triclinic SrC2 (P-1), input structure: variant 2 in space group P-1
functional: r2SCAN
remark: doubtful: it includes the strain energy of another functional's geometry
energy relative to the P-1 (form 1) structure: 0.020 meV/atom